Compound; Space group; Theory; Theoretical smallest valence-to-conduction band gap at the same k-point [eV]; experimental value
ordered Ga0.2Al0.8Sb; I-4, tetragonal; HSEsol; 1.853; Ga0.2Al0.8Sb (alloy, F-43m): band gap 1.49 eV (300 K, cast ingot, p-type 8.6e17 to 2.8e18 cm-3, optical)